Simulation summary

Ca2TiRuO6 (P21/c) / r2SCAN / density 4.80 g/cm³
cubic ScRuAl3 (No. 221) / r2SCAN / PDOS(EF) of scandium 3d orbitals per eV per atom of Sc 0.34 / PDOS(EF) of ruthenium 4d orbitals per eV per atom of Ru 0.47 / PDOS(EF) of aluminum 3p orbitals per eV per atom of Al 0.16
orthorhombic YMoGe (No. 62) / r2SCAN / real part of the relative permittivity at 633 nm 5.8 / ε″(633 nm) 22
CoB (Cmcm) / r2SCAN / Im ε_inter at ħω = 3 eV 15 / Im ε_inter at ħω = 5 eV 9.3
trigonal Tl2Zr(AsO4)2 (No. 147) / r2SCAN shifted to the HSE06 gap / long-wavelength refractive index 1.86 / high-frequency relative permittivity 3.46 / real refractive index (589 nm) 1.90 / long-wavelength birefringence 0.010 / refractive-index anisotropy at 589 nm 0.009 / Abbe no. 29
K2ReBr4F2 (C2/m) / r2SCAN+rVV10 / electric field gradient Vzz at F 10.5 ×10²¹ V/m² / asymmetry parameter of the electric field gradient at F 0.01
Pd12Bi3Sb (P4/mmm), 121Sb Mössbauer spectrum / r2SCAN / isomer shift at Sb nuclei (InSb standard) 0.71 mm/s / electric quadrupole interaction parameter eQV_zz for antimony 0.44 mm/s
hollandite KIr4O8 (No. 87) / r2SCAN / calculated bandgap energy 0.00 eV